We ran r²SCAN on ω-Fe and found that its net magnetic moment μ is 2.8 μB per atom. As measured, Fe (Im-3m) has a saturation moment per atom of 2.22 μB (from saturation magnetisation).